Task: estimate the r2SCAN+rVV10 result for La3ScTe4 (Cmmm).
Answer: elastic tensor component C11 96.5 GPa, elastic tensor component C12 15.5 GPa, elastic tensor component C13 75.7 GPa, elastic tensor component C22 154 GPa, elastic tensor component C23 14.9 GPa and elastic tensor component C33 93.9 GPa

Task: estimate the r2SCAN meta-GGA result for Y4MnOSe6 (P6_3mc).
Answer: Y 4d electron count per atom (filled states) 1.4, band center ε_4d − E_VBM of occupied Y states -2.81 eV, Mn 3d electron count per atom (filled states) 5.3, band center ε_3d − E_VBM of occupied Mn states -2.91 eV, O 2p electron count per atom (filled states) 4.9 and band center ε_2p − E_VBM of occupied O states -4.42 eV